First-principles data

Calculations on W_Ta^{0} (next to 12 Co, 3 Ta and 1 W) in Ta2NbWCo8 (P3m1, #156) (relative to the pure elements, supercell of 36 atoms) with HSE06 (remark: doubtful: it includes the strain energy of another functional's geometry) yield a ΔE_f of 0.3 eV.

Calculations on a neutral Ge vacancy (9-fold site) in BaPd6Ge4 (P-6m2) (33-atom cell, from the pure elements) with HSE06 (remark: doubtful: it includes the strain energy of another functional's geometry) yield a ΔE_f of 2.0 eV.

With r2SCAN, we obtain for Sn_Ge^{0} (site 2 of 2) in ordered Sn0.5Ge0.2Si0.3 (Imm2, #44) (relative to the pure elements, supercell of 30 atoms) a ΔE_f of 0.0 eV.

With r2SCAN+rVV10, we obtain for Pd_i^{0} in Hf2PdNi3Al2 (P3m1, #156) (relative to the pure elements, supercell of 32 atoms) a ΔE_f of 0.2 eV.

With r2SCAN, we obtain for a neutral N vacancy (site 3 of 6) in Hf2TaNb3N6 (P3m1) (48-atom cell, from the pure elements) (remark: doubtful) a ΔE_f of 3.3 eV.

With rev-vdW-DF2, we obtain for a neutral Mo vacancy (site 2 of 2) in TiMo2Si2C5 (R3m) (40-atom cell, from the pure elements) (remark: doubtful: it includes the strain energy of another functional's geometry) a ΔE_f of 3.1 eV.

Calculations on Cu_As^{0} in SrCuAs (I41md, #109) (relative to the pure elements, supercell of 54 atoms) with vdW-DF2 (remark: doubtful: it includes the strain energy of another functional's geometry) yield a ΔE_f of 1.9 eV.

With PBEsol, we obtain for a neutral Hf vacancy in HfTa5N6 (P-3m1) (48-atom cell, from the pure elements) a ΔE_f of 2.6 eV.

With optB86b-vdW, we obtain for Va_Co^{0} in ThCr2Si2-type SrCo2Si2 (I4/mmm, #139) (relative to the pure elements, supercell of 25 atoms) (remark: doubtful: it includes the strain energy of another functional's geometry) a ΔE_f of 1.5 eV.

Calculations on Va_Pt^{0} (site 3 of 5) in Mn3Pt12Sn (P4/mmm, #123) (relative to the pure elements, supercell of 32 atoms) with PET-OMat-S (machine-learned potential) yield a ΔE_f of 1.7 eV.

Calculations on La_Ba^{0} in BaLa3Ag4 (P4/mmm, #123) (relative to the pure elements, supercell of 32 atoms) with WC (remark: doubtful: it includes the strain energy of another functional's geometry) yield a ΔE_f of 0.0 eV.

With PBEsol, we obtain for O_i^{0} in Pt3Pd3GeSi2 (P3, #143) (relative to the pure elements, supercell of 27 atoms) a ΔE_f of 0.4 eV.

With HSE06, we obtain for Ni_Ir^{0} in IrRh2NiAl4 (R-3m, #166) (relative to the pure elements, supercell of 32 atoms) (remark: doubtful: it includes the strain energy of another functional's geometry) a ΔE_f of 1.1 eV.

With r2SCAN+rVV10, we obtain for Va_S^{0} (next to 3 Mn) in Mn2SnS6 (C2/m, #12) (relative to the pure elements, supercell of 27 atoms) a ΔE_f of 1.4 eV.

With PET-OMAD-S (machine-learned potential), we obtain for Va_Nb^{0} in Nb2MoRu (P4/mmm, #123) (relative to the pure elements, supercell of 32 atoms) a ΔE_f of 3.3 eV.

Calculations on Va_Sn^{0} (site 2 of 2) in TaSn4Se10 (P-3m1, #164) (relative to the pure elements, supercell of 45 atoms) with r2SCAN+D3(BJ) (remark: doubtful: the cells may differ in a second way, such as a distortion that only some of them made, so their differences needn't come from the stated change) yield a ΔE_f of 2.8 eV.

With PBEsol, we obtain for Va_S^{0} (5-fold site) in KThCuS3 (Cmcm, #63) (relative to the pure elements, supercell of 36 atoms) a ΔE_f of 4.1 eV.

Calculations on a neutral Mg-on-Pt antisite (next to 4 Mg and 8 Pt) in MgPt2 (I41/amd) (24-atom cell, Mg-rich) with HSE06 (remark: doubtful: it includes the strain energy of another functional's geometry) yield a ΔE_f of -1.8 eV.

Calculations on Va_Al^{0} in Zn7Al (P-6m2, #187) (48-atom simulation cell, Zn-rich chemical potentials) with r2SCAN yield a ΔE_f of 0.4 eV.

With MACE-MPA-0 (machine-learned potential), we obtain for Va_Ga^{0} (site 1 of 3) in Mg6Ga5Al (Immm, #71) (relative to the pure elements, supercell of 36 atoms) a ΔE_f of 0.6 eV.

With HSE06, we obtain for Va_Hf^{0} (14-fold site) in Hf4CuZn3 (P4/mmm, #123) (relative to the pure elements, supercell of 32 atoms) (remark: doubtful: it includes the strain energy of another functional's geometry) a ΔE_f of 1.9 eV.

Calculations on Va_Mg^{0} in ordered Mg0.4Cd0.4Hg0.2Te (C2, #5) (relative to the pure elements, supercell of 30 atoms) with PBEsol yield a ΔE_f of 3.5 eV.

Calculations on Va_Te^{0} (next to 2 Cd and 2 Zn) in ordered Cd0.75Zn0.25Se0.5Te0.5 (Pmm2, #25) (relative to the pure elements, supercell of 32 atoms) with BLYP+D3 (remark: doubtful: it includes the strain energy of another functional's geometry) yield a ΔE_f of 2.7 eV.

With HSE06+D3(BJ), we obtain for a neutral In-on-Ga antisite (next to 1 Ga and 3 Se) in In3Ga5Te4Se4 (Pm) (32-atom cell, from the pure elements) (remark: doubtful: it includes the strain energy of another functional's geometry) a ΔE_f of 0.0 eV.

Calculations on Va_O^{0} (3-fold site) in AgCuFe2O4 (P-6m2, #187) (relative to the pure elements, supercell of 32 atoms) with PBEsol (remark: doubtful: it relaxed to a cell whose proportions differ from the given one's by over 8%) yield a ΔE_f of 3.0 eV.

With r2SCAN, we obtain for Va_Mn^{0} in MnFe5Co2 (I4/mmm, #139) (relative to the pure elements, supercell of 32 atoms) a ΔE_f of 0.9 eV.

With PBEsol, we obtain for Va_Mn^{0} in WMn2Pt9 (P4/mmm, #123) (relative to the pure elements, supercell of 24 atoms) a ΔE_f of 1.9 eV.

Calculations on a neutral Si-on-Pd antisite in Ti2PdSi2 (C2/m) (30-atom cell, from the pure elements) with r2SCAN yield a ΔE_f of 1.3 eV.

Calculations on a neutral Se vacancy in Ba2TaS2Se2 (I4/mmm) (35-atom cell, from the pure elements) with PBEsol yield a ΔE_f of 2.9 eV.

Calculations on a neutral Te-on-Hg antisite in Cd2HgTe3 (P-4m2) (24-atom cell, from the pure elements) with PBEsol yield a ΔE_f of 1.5 eV.

With r2SCAN+rVV10, we obtain for a neutral Ir-on-Cu antisite in IrNiCu2Al4 (Cmm2) (32-atom cell, from the pure elements) a ΔE_f of -1.4 eV.

Calculations on a neutral Mg interstitial in MgY5Sc4 (P4/mmm) (40-atom cell, from the pure elements) with r2SCAN (remark: doubtful: it includes the strain energy of another functional's geometry) yield a ΔE_f of 1.8 eV.